Crystal & Symmetry & System & Functional & Result \\
\hline
AgCuHgS$_{4}$Zr & I-4 & - & PET-OMAD-S (machine-learned potential) & single-crystal elastic constant C44 17.65 GPa; VRH Poisson's ratio 0.406; longitudinal sound velocity v$_{l}$ (polycrystalline) 3.948 km/s; polycrystalline transverse sound velocity 1.569 km/s; θ$_{D}$^el 188.7 K \\
L10 CoPt & - & (001) biaxial strain, ε = +1.5% & PBEsol+DMFT & maximum PM-phase persistent d-shell moment 1.299 Bohr magnetons; highest instantaneous on-site magnetic moment of the d electrons 1.809 Bohr magnetons; mass enhancement m*/m 2.967 \\